Computed values

Calculations on a sheet of W₂Mo₂Se₆TeS with MACE-MPA-0 (machine-learned potential) yield an alloy formation energy referenced to the corresponding WMoSe₃Te and WMoSe₃S sheets of -2.493 meV/atom.